Simulation summary

At the r²SCAN level, Sc₂NiTl (space group P4/mmm, tetragonal) shows a density of states within about 0.2 eV of the Fermi energy of 0.544 states/eV per atom and a mean carrier speed at the Fermi energy of 5.148 10⁵ m/s.
According to DFT-LDA, TlSbS₃ (space group Cmc2₁, orthorhombic) has an E_f of -0.38 eV atom⁻¹.
According to r²SCAN, Mg₂Cd₅STe₆ (space group R3m, rhombohedral) (+2.4% (0001) biaxial strain, out-of-plane dimension fixed) has an elastic strain energy of 10.81 meV per atom and an average in-plane stress (σxx + σyy)/2 (tensile > 0) of 2.055 GPa.
According to LDA (VWN), GdTeSe₂O (space group P4/nmm, tetragonal) has a density of states within about 0.2 eV of the Fermi energy of 0.148 states/eV per atom, a spin polarization around the Fermi energy of -2.11 % and a largest on-site spin moment of 6.884 Bohr magnetons.
At the r²SCAN+SOC level, SrPd2Zn (space group R-3m) shows a theoretical band gap Eg of 0.00 eV.
According to r²SCAN, TiMo7 (space group Im-3m) has a resistivity ρ at 300 K of 5.5 uOhm cm.
At the r²SCAN level, SrSn₂ (space group I4₁/amd, tetragonal) shows a density of 5.428 g cm⁻³, a ⟨dNN⟩ of 3.108 Å, a cell length a of 4.619 Å, a unit-cell edge length c of 18.64 Å and a Sn-site bond length averaged over the 3 nearest neighbours of 2.899 Å.
According to MACE-MPA-0 (machine-learned potential), K₂GaYO₄ (space group P2/m, monoclinic) has an atomic volume of 14.7 Å3/atom.